Q: What does RPBE on r2SCAN geometries give for one impact of a neutral 15 eV Ar atom on clean Si(100)-p(2×2) asymmetric-dimer surface after addition of 10.2 Cl/nm² (incident along the normal, aimed at a point 0.1 Å from the middle of the widest gap between the top atoms, on a line that passes 0.29 Å from Cl 1.1 Å below the top and 0.60 Å from Si 3.0 Å below the top, slab at 0 K, at the moment of the greatest force on the projectile) (remark: not checked against measurements; one trajectory, not a mean)?
A: The potential energy U, with U = 0 for the slab at rest and the projectile infinitely far away is 8.32 eV.